Formula & Symmetry & System & Theory & Result \\
\hline
trigonal Ge2As2Te5 & P-3m1 & - & r²SCAN0 & calculated widest gap near the Fermi level 0.969 eV; calculated gap between filled and empty levels 0.969 eV \\
tetragonal KCuC2 & P42/mmc & barium substitutional on potassium (Ba(K)), 1 out of 8 & hybrid DFT (HSE06) & calculated widest gap near the Fermi level 2.860 eV; calculated gap between filled and empty levels 0.000 eV \\
trigonal Cd4SSe3 & P3m1 & - & hybrid DFT (HSE06) & calculated widest gap near the Fermi level 1.575 eV; calculated gap between filled and empty levels 1.575 eV \\
monoclinic indium vanadate & C2/m & zirconium substitutional on vanadium (Zr(V)) (site 1 of 2), 1 out of 4 & hybrid DFT (HSE06) & calculated widest gap near the Fermi level 2.360 eV; calculated gap between filled and empty levels 2.360 eV; net spin moment of the cell 1 μB; largest spin moment on one atom 0.502 μB \\